Formula, Symmetry, System, Functional, Remark, Result, experiment
lone Rh ad-atom on Ni(111), -, -, r²SCAN+rVV10, this method missed its lab check on metal adatoms, "adatom adsorption energy E_ads (gas-phase atom as zero, negative if bound) -4.163 eV", -
wet-etch step in which aqueous OH⁻ breaks the In-Sb bond of the InSb cluster model In(OH)2(H2O)-SbH2, -, "1 M etchant, +3 explicit H2O, hydrolytic cleavage", ωB97M-V/SMD//B3LYP-D4, "this method missed its lab check; no saddle was found, so a constrained structure stands in for it; includes the metal's uptake of water; the metal may hold too few waters", Gibbs free energy of the first transition state (In-O bond formation and In-Sb bond cleavage) relative to the separated reactants at 25 °C 67.3 kJ mol⁻¹, -
a-HfO2 slab with 6.7 surface OH per nm², -, "reaction O-H* + Hf(MeCp)2Me(OMe) → O-Hf(MeCp)2Me* + MeOH (Hf(MeCp)2Me(OMe) = methoxo(methyl)bis(methylcyclopentadienyl)hafnium) at a full inhibitor layer of acetylacetone (enol) (bound by Hacac + OH* → C5H7O2* + H2O; 3.3 per nm²), less one molecule per cell,, 10 Pa gas pressure, 1.19 nm² cell", transition-state theory on rev-vdW-DF2//r²SCAN+rVV10, "not checked against measurements; a spectator ligand has slipped on or left its metal; a surface atom is drawn up, over an unknown barrier; one patch of a glass that a learned potential made; with estimated vibrations", "base-10 logarithm of the per-site net rate in s⁻¹ at 150 °C, assuming no competing reactions -23.6; base-10 logarithm of the per-site net rate in s⁻¹ at 250 °C, assuming no competing reactions -19.9; base-10 logarithm of the per-site net rate in s⁻¹ at 350 °C, assuming no competing reactions -17.3", -
ferroelectric o-phase (Pca21) Hf0.5Zr0.5O2 (001) layer between two grounded W (110) contacts, -, "8 cation planes thick, ordered alloy, bcc W strained to fit the film, abrupt single-domain model, polarization counted from cubic fluorite, with 1/2 O removed and 1/2 N added for each outermost cation at its top interface, polarized away from the top interface", r²SCAN+rVV10, not checked against measurements, normal component of the electric field within the film (negative if directed against the polarisation) 1.4 MV/cm, -
C segregated at the Σ9 (221)[1-10] symmetric tilt grain boundary in bcc Mo, -, 0.89 nm² per solute atom, DFT (PBEsol), only its sign in r2SCAN was checked against measurements, "effect of solute on work of separation, per solute atom, Rice-Wang (positive = cohesion-enhancing, negative = embrittling), ground-state solute site on either fracture surface 0.64 eV", -
cubic W, #229, at a constant hydrostatic pressure of 4 GPa, DFT (PBEsol), -, unit cell dimension a 3.141 Å, "W (bcc, Im-3m) at ambient pressure: a = 3.16 Å (298 K)"
corundum (Al2O3), -, "F dopant on an O site next to a Ge dopant on an Al site, q = 0", r2SCAN meta-GGA, "such values missed their lab check, which had only other elements", "Al 2p XPS binding energy shift from the pristine host (initial-state approximation, one atom 2.3 Å away from the defect center) 0.30 eV; Al 2p XPS binding energy shift from the pristine host (initial-state approximation, one atom 2.4 Å away from the defect center) 0.28 eV; Al 2p XPS binding energy shift from the pristine host (initial-state approximation, one atom 2.6 Å away from the defect center) 0.37 eV", -
gas-phase dissociative electron attachment e⁻ + Hf(NHMe)(OMe)3 → Hf(NHMe)(OMe)2⁻ + OCH3, -, -, ωB97M-V//ωB97X-D3(BJ), not checked against measurements, thermodynamic energy threshold E_thr at 0 K 4.85 eV, -